DFT results

Interstitial Li in C in Fd-3m (neutral, 1 unpaired electron) was studied in HSE06 (partly with r²SCAN force constants) + T-matrix (remark: not checked against measurements; leaves out scattering by the defect's spin or reorientation; from a small supercell, whose images affect the defect strongly), where its minimum resonant phonon-scattering frequency, sharp or broad, from the phase shifts δ(ω) equals 18 THz.
The Mg_i defect in c-boron monophosphide (q = +2) was studied in PBEsol (partly with r²SCAN force constants) + T-matrix (remark: not checked against measurements; from a small supercell, whose images affect the defect strongly), where its minimum resonant phonon-scattering frequency, sharp or broad, from the phase shifts δ(ω) equals 11 THz.